With GGA-PBE, we obtain for a two-dimensional crystal of MoSe2 (lattice parameters set to MoS2 values) an ionization energy of 5.18 eV. Calculations on a two-dimensional crystal of CoBr2 with PBE+U yield an ionization energy of 6.77 eV. With RPBE, we obtain for a sheet of MnBi2Te4 (+1% biaxial strain in its plane) an ionization energy of 4.78 eV. With GGA-PBEsol, we obtain for a two-dimensional crystal of SnSSe (remark: doubtful) an ionization energy of 5.88 eV. Calculations on a two-dimensional crystal of SnPtSe4 (strained +2% along both in-plane axes) with GGA-PBEsol yield an ionization energy of 5.58 eV. With HSE06, we obtain for a two-dimensional crystal of ordered SnSeTe0.25S0.75 (lattice parameters set to Zr4Se4TeS3 values) an ionization energy of 6.28 eV. Calculations on a sheet of GeBiSbS4 (+4% uniaxial strain in its plane, at right angles to a shortest lattice vector) with r²SCAN (remark: doubtful: the k-points may have missed a band edge, or a crossing of bands) yield an ionization energy of 6.36 eV. Calculations on a two-dimensional crystal of Sb2Se2Te with LDA yield an ionization energy of 5.61 eV.